| formula | theory | result |
|---|---|---|
| oxygen on a monolayer of Pt on Ag on Pt(111) at +3.5% strain | the mean of r²SCAN and BEEF-vdW | adsorption energy of oxygen at a coverage of 1/4 ML -1.52 eV; adsorption-induced work-function shift ΔΦ at θ = 1/4 ML -0.16 eV; surface-normal vibrational wavenumber of O at 1/4 ML 399 cm^-1; ΔE for exchanging the top two layers in the presence of oxygen 0.41 eV atom⁻¹ |
| chemisorbed oxygen on two monolayers of W on Mo(110) at +2% strain | r²SCAN (our DFT code) | adsorption energy of oxygen at a coverage of 1/4 ML -4.32 eV; adsorption-induced work-function shift ΔΦ at θ = 1/4 ML 0.01 eV |
| O* on the Tc monolayer of Tc/Re/Mo(110) with +6% applied strain | PET-MAD (a learned potential) | adsorption energy of oxygen at a coverage of 1/4 ML -4.84 eV; ΔE$_{ads}$(O, 1/4 → 1/2 ML) -4.74 eV; differential O adsorption energy from 1/2 to 1 ML -3.72 eV; surface-normal vibrational wavenumber of O at 1/4 ML 390 cm^-1 |
| O* on the Mo monolayer of Mo/Pd/Pt(111) with -2.5% applied strain | PET-MAD (a learned potential) | adsorption energy of oxygen at a coverage of 1/4 ML -5.12 eV; ΔE$_{ads}$(O, 1/4 → 1/2 ML) -5.07 eV; differential O adsorption energy from 1/2 to 1 ML -4.48 eV; surface-normal vibrational wavenumber of O at 1/4 ML 503 cm^-1 |
| O* on the Pd monolayer of Pd/Mo/V(110) with +2% applied strain | PET-MAD (a learned potential) | adsorption energy of oxygen at a coverage of 1/4 ML -1.63 eV; ΔE$_{ads}$(O, 1/4 → 1/2 ML) -0.723 eV; differential O adsorption energy from 1/2 to 1 ML 0.329 eV; surface-normal vibrational wavenumber of O at 1/4 ML 464 cm^-1 |
| oxygen on a monolayer of V on Ru(0001) | HSE06 (VASP) | adsorption energy of oxygen at a coverage of 1/4 ML -6.88 eV |
| O* on the Ir monolayer of Ir/Pt/Pd(111) with +4% applied strain | r²SCAN (our DFT code, four layers) | adsorption energy of oxygen at a coverage of 1/4 ML -2.80 eV; ΔE$_{ads}$(O, 1/4 → 1/2 ML) -1.89 eV; differential O adsorption energy from 1/2 to 1 ML -1.49 eV; adsorption-induced work-function shift ΔΦ at θ = 1/4 ML -0.08 eV |
| oxygen on Sc(0001) at -4.8% strain | r²SCAN (VASP, free layers: 2, layers: 4) | adsorption energy of oxygen at a coverage of 1/4 ML -6.46 eV; adsorption-induced work-function shift ΔΦ at θ = 1/4 ML -0.06 eV; surface-normal vibrational wavenumber of O at 1/4 ML 353 cm^-1 |
| O* on +6%-strained Mo_ML/Re/Mo(110) | PET-MAD (a learned potential) | adsorption energy of oxygen at a coverage of 1/4 ML -5.37 eV; ΔE$_{ads}$(O, 1/4 → 1/2 ML) -5.03 eV; differential O adsorption energy from 1/2 to 1 ML -4.42 eV; surface-normal vibrational wavenumber of O at 1/4 ML 457 cm^-1 |
| oxygen on a monolayer of Ta on Nb on Ta(110) | BEEF-vdW (Quantum ESPRESSO, free layers: 2, layers: 4, spin orbit: False) | adsorption energy of oxygen at a coverage of 1/4 ML -4.91 eV; adsorption-induced work-function shift ΔΦ at θ = 1/4 ML -0.25 eV |
| O/Fe(1 ML)/Cu(111) | the mean of r²SCAN and BEEF-vdW | adsorption energy of oxygen at a coverage of 1/4 ML -3.27 eV; ΔE$_{ads}$(O, 1/4 → 1/2 ML) -2.41 eV; differential O adsorption energy from 1/2 to 1 ML -1.58 eV; surface-normal vibrational wavenumber of O at 1/4 ML 498 cm^-1; ΔE for exchanging the top two layers in the presence of oxygen 0.72 eV atom⁻¹ |
| oxygen on a monolayer of Re on Ta(110) | PET-MAD (a learned potential) | adsorption energy of oxygen at a coverage of 1/4 ML -5.00 eV; ΔE$_{ads}$(O, 1/4 → 1/2 ML) -3.98 eV; differential O adsorption energy from 1/2 to 1 ML -3.36 eV; surface-normal vibrational wavenumber of O at 1/4 ML 386 cm^-1 |
| oxygen on a monolayer of Ru on Pd on Ru(0001) at +5% strain | PET-MAD (a learned potential) | adsorption energy of oxygen at a coverage of 1/4 ML -4.51 eV; ΔE$_{ads}$(O, 1/4 → 1/2 ML) -3.81 eV; differential O adsorption energy from 1/2 to 1 ML -3.04 eV; surface-normal vibrational wavenumber of O at 1/4 ML 452 cm^-1 |
| O on Ag(111) under +1% strain | the mean of r²SCAN and BEEF-vdW | adsorption energy of oxygen at a coverage of 1/4 ML -0.398 eV; adsorption-induced work-function shift ΔΦ at θ = 1/4 ML 1.2 eV; ΔE for exchanging the top two layers in the presence of oxygen 0.00 eV atom⁻¹ |
| oxygen on Ta(110) | BEEF-vdW (Quantum ESPRESSO, free layers: 2, layers: 4) | adsorption energy of oxygen at a coverage of 1/4 ML -4.83 eV; adsorption-induced work-function shift ΔΦ at θ = 1/4 ML -0.23 eV |
| oxygen adlayer on Nb(110) | r²SCAN (VASP, four layers) | adsorption energy of oxygen at a coverage of 1/4 ML -4.99 eV; ΔE$_{ads}$(O, 1/4 → 1/2 ML) -4.79 eV; differential O adsorption energy from 1/2 to 1 ML -4.04 eV; adsorption-induced work-function shift ΔΦ at θ = 1/4 ML -0.17 eV; surface-normal vibrational wavenumber of O at 1/4 ML 476 cm^-1 |